Computed values

According to HSE06 on r2SCAN geometries, an O atom (bonded to 3 In and 1 Zn; 2.93 Å from the defect) at an O vacancy (charge 0; the missing O was bonded to 1 In, 1 Ga and 1 Zn; nearest metals Ga at 1.6 Å, In at 2.4 Å, Zn at 2.5 Å, Zn at 2.8 Å and In at 3.0 Å) in melt-quenched amorphous InGaZnO4 (quench rate 270 K/ps) (remark: such values missed their lab check; a learned potential made the glass; it may ionize in a larger cell) has a ¹⁷O quadrupole coupling C_Q (eQV_zz/h) of 1.65 MHz.